Simulation summary

[HSE06 ΔSCF on r²SCAN geometries] low-density amorphous structure of InGaZnO4 at 4.75 grams per cubic centimetre, O atom (neighbours Ga at 1.86 Å (which has 3 O), Zn at 1.88 Å (4 O), In at 2.23 Å (6 O), Zn at 2.31 Å (5 O); 2.87 Å from the defect) at interstitial H (charge -1; as H on metal; nearest metals Ga at 1.6 Å, Zn at 2.4 Å, Ga at 3.3 Å, Zn at 3.4 Å and Zn at 3.5 Å) (remark: not checked against measurements; a learned potential made the glass; usually not the lowest form at this charge; without the cell's charged background, about 0.2 eV higher per unit of positive charge): O 1s core-level shift (CLS) from the mean O binding energy in the pristine film = -0.13 eV